PET-OMat-S (machine-learned potential) run on Ag1 Au1 K2 S2 [P6̄m2], P6̄m2 ordering, 50% unlike pairs finished: energy per atom referenced to the P6̄m2-ordered phase with 0% unlike pairs = 4.261 meV atom⁻¹